Computed values

Ca2YAgAu2In3 in Amm2 by r²SCAN -> colour parameter L* 81, redness (a*) 3, CIELAB b* 9, chroma in the CIE L*a*b* colour space 10